DFT results

formula, space group, case, method, V/N [Å³ per atom]
TaVSe5, #6, at 3 GPa, PET-MAD-S 1.6+D3(BJ) (machine-learned potential), 23.5
Fe2Co3Ni3, P-4m2, -, PBEsol, 10.6